First-principles data

Within PET-OMat-S (machine-learned potential), monoclinic InN$_{6}$Sc$_{3}$Y$_{2}$ (space group Cm) is found to have a ΔH$_{f}$ of -1.49 eV atom⁻¹.